r2SCAN+rVV10 predicts that monoclinic As₂Cu₂Zn (P2₁/c) has an atomic volume of 17 A^3/atom.